Simulation summary

## MgO3V in Cmcm
r2SCAN+DMFT on the frontier bands at 600 K, paramagnetic results
gap of the paramagnet by DMFT on the frontier bands: 4.2 eV
lasting local moment by DMFT on the frontier bands: 1 μB

## AsCa2CuSn2 in R3m
DFT-r2SCAN results
shear modulus: 35 GPa
Young's modulus: 86 GPa

## C4Mn3V3(201) in C2/m
DFT-r2SCAN results
surface energy: 1.8 J/m2

## V4CrRh in P-3m1
DFT-r2SCAN results
density: 7.53 g/cm³
energy above competing phases: 34 meV/atom
cohesive energy: 4.82 eV/atom
states at Fermi level: 0.53 per eV per atom

## AgCuO4Y2 in P2/c
DFT-r2SCAN results
density: 5.68 g/cm³
energy above competing phases: 109 meV/atom
cohesive energy: 5.80 eV/atom

## TcMn2B in I-4
DFT-r2SCAN results
shear modulus: 107 GPa
Young's modulus: 263 GPa

## O6Os2Pb in P4/mmm
DFT-HSE06 results
magnetic moment: 0.0 μB/atom

## Fe2Ir4ScZn(101) in P4/mmm
DFT-r2SCAN results
work function: 4.2 eV